Computed values

pair of neutral Rb and Bi atoms in vacuum, lowest electronic state obtained, classical binary collision, repulsive part of the potential only, energy in the centre-of-mass frame by scalar-relativistic CCSD(T) (remark: not checked against measurements) => diffusion cross section at 100 eV 5.91 Å², diffusion cross section at 300 eV 3.67 Å², diffusion cross section at 1000 eV 2.05 Å², diffusion cross section at 3000 eV 1.12 Å²
bare TiN(100) versus amorphous Si3N4 with 4.3 NH2 and 4.3 NH per nm², initial uptake of bis(ethylcyclopentadienyl)ruthenium after the inhibitor hexamethyldisilazane (100 Pa; a full layer wherever it stays), precursor at 10 Pa by transition-state theory on r²SCAN+rVV10 (no better than guessing on published processes) (remark: this method missed its lab check on sticking probabilities; first steps on ideal surfaces, not a film's selectivity; one patch of a glass that a learned potential made; the slab has a lower form; this approach missed its lab check on selectivity; uptake on Si3N4 is rough; uptake on TiN(100) is rough) => decades of uptake selectivity, TiN(100) over Si3N4, at 150 °C 4.4, decades of uptake selectivity, TiN(100) over Si3N4, at 250 °C 3.7, decades of uptake selectivity, TiN(100) over Si3N4, at 350 °C 3.2
clean Ru(0001) surface, band of the C-H stretch of CH3 bonded to Ru and Si (the highest in wavenumber of 3 such; 2 modes per cell) at the reacting site before the step Cl* + SiMe3* → SiMe3Cl (earlier: SiMe3Cl dissociates at its bond to Cl), supercell cross-section 1.0 nm² by r²SCAN+rVV10 (remark: not checked against measurements) => per-cell infrared absorption intensity for light polarized normal to the surface 3.5 km/mol
tetragonal Al3CuLa (I4mm), r²SCAN geometry by LAK + Boltzmann transport with a constant mean free path (remark: not checked against measurements) => three-axis average of the transverse orbital MR at a field-mean free path product of 100 T nm 0.78 %, three-axis average of the transverse orbital MR at a field-mean free path product of 1000 T nm 25 %, three-axis-averaged longitudinal orbital magnetoresistance at Bλ = 100 T·nm 0.35 %, three-axis-averaged longitudinal orbital magnetoresistance at Bλ = 1000 T·nm 11 %